Within r2SCAN meta-GGA, Ir substituting for Rh in Rh in Fm-3m (1 in 27) is found to have a lattice constant a of 3.806 Å, a mean distance from the doped site to its 12 nearest neighbours of 2.686 Å and a change in volume per atom of 0.138 %.
perovskite CoYbO<sub>3</sub> (100) (d<sub>slab</sub> = 10.8 Å) was studied in HSE06 hybrid DFT (remark: 4f levels left out), where its electron affinity equals 4.1 eV.
PtSc<sub>6</sub>Se<sub>2</sub> (10-10) in P-62m, No. 189 (d<sub>slab</sub> = 19.4 Å) was studied in HSE06 hybrid DFT, where its work function equals 3.3 eV.
A neutral Co-on-Ni antisite defect (site 1 of 3) in Ni<sub>5</sub>Co<sub>3</sub> in P2/m, No. 10 (32-atom host supercell) was studied in HSE06 hybrid DFT (remark: doubtful: the cells may be in different spin or electronic states, so their differences needn't come from the stated change), where its density of states within about 0.4 eV of the Fermi level equals 0.273 states/eV per atom, its spin polarisation near the Fermi level equals -28.47 %, its net spin moment of the cell equals 39.85 μB and its largest spin moment on one atom equals 2.134 μB.
AuSrP in P-6m2, No. 187 was studied in PET-OMat-S (machine-learned potential), where its volume equals 24 Å³ per atom.
A Hf dopant on a Sc site in ScNaP<sub>2</sub>S<sub>6</sub> in Fdd2, No. 43 (1-in-4 replacement) was studied in r²SCAN+D3(BJ)-ATM, where its substitution energy equals 1.9 eV.
Ru<sub>6</sub>Nb<sub>2</sub>TaTi<sub>3</sub> (10-10) in P-3m1, No. 164 (d<sub>slab</sub> = 3.8 Å) was studied in r2SCAN meta-GGA, where its mean distance to the nearest neighbour equals 2.421 Å, its distance between the film's outermost nuclei equals 2.322 Å and its shortest distance between two atoms equals 2.305 Å.
Within HSEsol, a (100)-oriented film of PdNb (with a thickness of about 9 Å, orientation given in the ordered crystal's own axes) is found to have a density of states within about 0.2 eV of the Fermi level of 0.784 states/eV per atom.
Bi<sub>2</sub>PbS<sub>4</sub> in R-3m, No. 166 was studied in LDA (VWN), where its calculated smallest direct gap equals 0.701 eV.
A neutral Ru-on-Al antisite defect (site 1 of 2) in Al<sub>4</sub>Ru<sub>5</sub>Ti in P4/mmm, No. 123 (40-atom host supercell) was studied in r2SCAN meta-GGA, where its mean outward shift of the defect site's first shell of neighbours equals 0.011 Å and its largest shift of a host atom equals 0.068 Å.
CaTi2N3 in Immm was studied in MS-B86bl, where its density of states within about 0.2 eV of the Fermi level equals 0.373 states/eV per atom.
A Cl dopant on a F site (next to 4 Rb) in PdRb<sub>3</sub>F<sub>5</sub> in P4/mbm, No. 127 (1-in-20 replacement) was studied in GGA-PBEsol, where its substitution energy equals 1.5 eV.
Hf2ZrS5Te in P1 was studied in r²SCAN+rVV10 (remark: doubtful: it includes the strain energy of another functional's geometry), where its formation energy equals -1.7 eV per atom.
In<sub>2</sub>PdIrBa (100) in P4/nmm, No. 129 (d<sub>slab</sub> = 9.3 Å) was studied in HSE06 hybrid DFT, where its work function equals 3.5 eV.
Within r2SCAN meta-GGA, ScBaB<sub>2</sub>O<sub>6</sub> in R-3, No. 148 is found to have a lattice constant a of 5.182 Å and a lattice constant c of 16.85 Å.
Within SOGGA, Na<sub>3</sub>KCs<sub>2</sub>I<sub>6</sub> in Cm, No. 8 (remark: doubtful: it includes the strain energy of another functional's geometry) is found to have an energy of mixing from CsK2I3 and CsNa2I3 in the P-3m1 structure of 5.450 meV/atom.
Ni<sub>2</sub>LaMgP<sub>2</sub> (11-20) in P-3m1, No. 164 (d<sub>slab</sub> = 4.0 Å) was studied in r²SCAN+rVV10, where its work function equals 3.5 eV.
ordered Sc<sub>3.5</sub>Ga<sub>1.5</sub>N in Cmmm, No. 65 was studied in GGA-PBEsol, where its density of states within about 0.4 eV of the Fermi level equals 0.510 states/eV per atom.
A Ca dopant on a Pd site (site 2 of 2) in D022 Pd<sub>3</sub>Ta in I4/mmm, No. 139 (1-in-27 replacement) was studied in vdW-DF3-opt1, where its density of states within about 0.4 eV of the Fermi level equals 0.480 states/eV per atom.
A neutral vacancy on the Ba sublattice in SnPd<sub>6</sub>Ba<sub>2</sub>P in R-3m, No. 166 (30-atom cell, μ<sub>i</sub> = μ<sub>i</sub>(pure element)) was studied in BEEF-vdW (remark: doubtful: it includes the strain energy of another functional's geometry), where its formation energy equals 3.3 eV.
RuRh2NiAl4 in P4mm was studied in SevenNet-0 (machine-learned potential), where its elastic constant C44 equals 56.10 GPa, its Poisson's ratio (Hill average) equals 0.382, its longitudinal speed of sound in a polycrystal equals 5.742 km/s, its transverse speed of sound in a polycrystal equals 2.506 km/s and its elastic Debye temperature equals 356.6 K.
Within PET-MAD-S 1.6 (machine-learned potential), ordered PdSi<sub>0.5</sub>Ge<sub>2.5</sub>P<sub>2</sub> in P1, No. 1 is found to have a volume of 19 Å³ per atom.
WNa<sub>2</sub>O<sub>4</sub> in I4<sub>1</sub>/amd, No. 141 was studied in r2SCAN meta-GGA, where its lattice constant a equals 6.421 Å and its lattice constant c equals 9.085 Å.
The (010) surface of ScIn2N3 in Immm (4.6 Å film) was studied in GGA-PBEsol, where its surface energy equals 0.9 J/m².